DFT results

We ran HISS on O-deficient site (V_O) with 2 H added, close to the a-HfO2/a-Al2O3 interface (z = 0.1 Å into amorphous Al2O3, with z = 0 at interface 1) (remark: one site in one model; a metastable level in HSE06; the same calculation in HSE06 missed its lab check) and found that its +1/0 trap level above the valence band edge of amorphous HfO2 is 2.83 eV.